{"compound": "beta-WP2", "system": "(010) face, t_film = 22.3 Å", "method": "r2SCAN", "WF [eV]": 4.94}
{"compound": "LiFeSSe", "space_group": "P3m1", "system": "(11-20) face, t_film = 5.3 Å", "method": "r2SCAN", "remark": "doubtful", "WF [eV]": 5.04}
{"compound": "CuSnO2", "space_group": "P4mm", "system": "sheet, 3 layers", "method": "r2SCAN", "remark": "doubtful", "WF [eV]": 5.00}
{"compound": "VSnS4", "space_group": "C2/m", "system": "freestanding sheet, 1-layer-thick film", "method": "PBEsol", "WF [eV]": 5.98}
{"compound": "CuSe", "system": "(110)-oriented slab, ≈8 Å thick, Se → Te substitution at the outermost Se sites", "method": "LDA", "WF [eV]": 5.22}
{"compound": "ZrTi2N3", "space_group": "P-3m1", "system": "(10-10) face, t_film = 5.3 Å", "method": "r2SCAN+rVV10", "WF [eV]": 4.16}
{"compound": "L12 Fe3Ni", "space_group": "Pm-3m", "system": "(111) face, t_film = 6.1 Å", "method": "revPBE", "WF [eV]": 4.63}
{"compound": "TiTa3NbC5", "space_group": "Imm2", "system": "(010) face, t_film = 6.7 Å", "method": "PBE", "WF [eV]": 3.51}
{"compound": "Ni3Al4", "space_group": "C2/m", "system": "(001) face, t_film = 13.7 Å", "method": "PBE", "WF [eV]": 4.39}
{"compound": "ordered Hf0.25Ti0.75", "space_group": "Imm2", "system": "(100) face, t_film = 9.0 Å", "method": "PBE", "WF [eV]": 2.67}
{"compound": "Au3In", "space_group": "Pmmn", "system": "(100) face, t_film = 4.7 Å", "method": "PBEsol", "WF [eV]": 4.72}
{"compound": "rock-salt InP", "space_group": "Fm-3m", "system": "(001) surface, 5.5 Å film", "method": "LDA", "WF [eV]": 5.28, "measured": "InP (zincblende, F-43m): work function = 4.65 eV"}